Simulation summary

Within PBE, Ge2Si [I4/mmm] is found to have a mass density of 5.138 g/cm3, an average distance from each atom to its closest neighbor of 2.724 Å, a lattice parameter along the a axis of 3.255 Å, a lattice parameter c of 10.58 Å and a minimum Si–neighbor distance d_min of 2.724 Å. Within mBJ, AlInScN₃ [I4mm] (remark: doubtful) is found to have a CBM effective mass of 0.47 m0.